Simulation summary

Within GGA-PBE, rhombohedral VTlC₂ (11-20) in No. 160 (5.2 Å film) is found to have a specific surface energy of 1.18 J/m^2.